Calculated properties

rVV10 predicts that ordered Al₀.₅Ga₀.₅Se₀.₅S₀.₅ (Pm, No. 6) has a compression modulus of 33 GPa.